First-principles data

mercury sulfide (P6₃/m, #176) by r2SCAN+rVV10 → Hg–S nearest-neighbor distance 2.43 Å
NdPt2Ge2 (P4/nmm) by r2SCAN → Pt–Ge nearest-neighbor distance 2.47 Å, Nd–Ge nearest-neighbor distance 3.28 Å
Co₃O₈Te (C2/c, #15) by r2SCAN+U+rVV10 → Co–O nearest-neighbor distance 1.84 Å, Te–O nearest-neighbor distance 1.93 Å
Gd3Mg2Au3Al (Amm2) by r2SCAN → Au–Al nearest-neighbor distance 2.68 Å, Mg–Au nearest-neighbor distance 2.78 Å, Gd–Au nearest-neighbor distance 3.03 Å
Al₅Co₆Ta (Cmmm, #65) by r2SCAN → Co–Al nearest-neighbor distance 2.48 Å, Ta–Co nearest-neighbor distance 2.51 Å
CuF₆Pt (Cc, #9) by r2SCAN → Cu–F nearest-neighbor distance 1.89 Å, Pt–F nearest-neighbor distance 1.92 Å
CaCoGa2 (R-3m) by r2SCAN → Co–Ga nearest-neighbor distance 2.42 Å, Ca–Ga nearest-neighbor distance 3.12 Å
H₄RbRh (P-1, #2) by r2SCAN → Rh–H nearest-neighbor distance 1.57 Å, Rb–H nearest-neighbor distance 2.76 Å
TaVPt14 (P4/mmm) by r2SCAN → V–Pt nearest-neighbor distance 2.73 Å, NN Pt–Pt separation 2.74 Å, Ta–Pt nearest-neighbor distance 2.74 Å
Mn₂Se₃Te (P-3m1, #164) by r2SCAN+rVV10 → Mn–Se nearest-neighbor distance 2.49 Å, Mn–Te nearest-neighbor distance 2.70 Å
Ni6RhGa (C2/m) by r2SCAN → Ni–Ga nearest-neighbor distance 2.49 Å, NN Ni–Ni separation 2.50 Å, Ni–Rh nearest-neighbor distance 2.52 Å
Ca₂Ge₃Ni₄Pt (P-4m2, #115) by r2SCAN → Ni–Ge nearest-neighbor distance 2.33 Å, Ni–Pt nearest-neighbor distance 2.46 Å, Ca–Ni nearest-neighbor distance 3.06 Å
Mg₄Pd₂Pt (R-3m, #166) by r2SCAN → Mg–Pd nearest-neighbor distance 2.67 Å, Mg–Pt nearest-neighbor distance 2.73 Å
SrLaAgSeS2 (Cmcm) by r2SCAN+rVV10 → Ag–S nearest-neighbor distance 2.51 Å, Ag–Se nearest-neighbor distance 2.64 Å, La–S nearest-neighbor distance 2.91 Å, Sr–Se nearest-neighbor distance 3.07 Å
Lu₆Mn₂₃ (Fm-3m, #225) by r2SCAN → NN Mn–Mn separation 2.57 Å, Lu–Mn nearest-neighbor distance 3.08 Å
O₆SnSrW (P-31c, #163) by r2SCAN → W–O nearest-neighbor distance 1.93 Å, Sn–O nearest-neighbor distance 2.06 Å, Sr–O nearest-neighbor distance 2.56 Å